Calculated properties

## TaI3Br2 (space group Pmmn)
r²SCAN+D4 results
mass per unit volume: 4.58 g/cc
decomposition energy (negative if stable): 45 meV atom⁻¹

## stannite-type CuMn2InSe4 (space group I-42m)
DFT (PBE) results
mass per unit volume: 5.04 g/cc
decomposition energy (negative if stable): 4 meV atom⁻¹
cohesive energy Ec: 3.45 eV/atom

## Zr3Fe2H9 (zirconium iron hydride) (space group P2/m)
r2SCAN meta-GGA results
mass per unit volume: 5.73 g/cc
cohesive energy Ec: 3.70 eV/atom
total density of states (TDOS) at EF: 0.181 per eV per atom

## Y2Co2Ga intermetallic (space group Immm), no spin
r2SCAN meta-GGA results
mass per unit volume: 6.70 g/cc
cohesive energy Ec: 4.37 eV/atom
total density of states (TDOS) at EF: 0.90 per eV per atom

## ThTi2N4 (thorium titanium nitride) (space group Pnma)
r2SCAN meta-GGA results
mass per unit volume: 6.64 g/cc
decomposition energy (negative if stable): 45 meV atom⁻¹
cohesive energy Ec: 6.63 eV/atom

## HfCoSn intermetallic (space group F-43m)
r2SCAN meta-GGA results
mass per unit volume: 10.40 g/cc
cohesive energy Ec: 5.14 eV/atom
total density of states (TDOS) at EF: 1.04 per eV per atom

## Cs2P2S6 (space group Immm)
r²SCAN+rVV10 results
mass per unit volume: 2.94 g/cc
decomposition energy (negative if stable): -66 meV atom⁻¹
cohesive energy Ec: 3.56 eV/atom

## RbV2OTe2 (space group P4/mmm)
r²SCAN+rVV10 results
mass per unit volume: 5.47 g/cc
decomposition energy (negative if stable): -56 meV atom⁻¹
cohesive energy Ec: 4.50 eV/atom
total density of states (TDOS) at EF: 0.36 per eV per atom